Compound; System; Theory; Distance from the S atom to its nearest neighbour, Ca (charge 0) [Å]; Displacement of the S atom from the lattice site (charge 0) [Å]; Distance from the S atom to its nearest neighbour, Ca (charge -1) [Å]; Displacement of the S atom from the lattice site (charge -1) [Å]
fluorite calcium difluoride; S_F center; HSE06; 2.59; 0.01; 2.49; 0.01